PBEsol in Quantum ESPRESSO on r²SCAN+rVV10 geometries gives a free-standing HfO₂ slab (parent phase: non-polar orthorhombic Pbcn, orientation: (111), cation layers: 5) (hkl for a 4.9 × 5.7 × 5.2 Å cell, ε_biax = -3%, bare) (remark: not checked against measurements; the film left that phase as it relaxed, and what it became depends on the search) a surface excess energy per unit area, averaged over both sides and referenced to the equally strained crystal of 1.114 J/m^2.